Sr2Pt2Ag in Immm / isotropic Eliashberg theory in r2SCAN / superconducting critical temperature Tc (isotropic Migdal–Eliashberg, r2SCAN) 0.0 K
Pd2BaRa7Te2 in #164 / isotropic Eliashberg theory in r2SCAN / superconducting critical temperature Tc (isotropic Migdal–Eliashberg, r2SCAN) 0.0 K